1. InGaSeTe, neutral point defect Te_Se in a sheet, 36 atoms per supercell: PBE (remark: doubtful) electron affinity 4.22 eV
2. β-stannous telluride(001) surface, slab thickness = 15.7 Å: rSCAN electron affinity 3.82 eV [experiment: SnTe (cubic, Fm-3m): electron affinity = 4.5 eV (298 K)]